Simulation summary

Compound & Symmetry & Case & Functional & Remark & Result \\
\hline
CdZn6O7 & C2/m & neutral Zn vacancy (site 2 of 3), 42-atom cell, from the pure elements & vdW-DF-cx & doubtful: it includes the strain energy of another functional's geometry & defect formation energy 4.87 eV \\
RuCoGa2 & P4/mmm & (110) surface, 4.1 Å film & PBEsol & - & work function 4.83 eV \\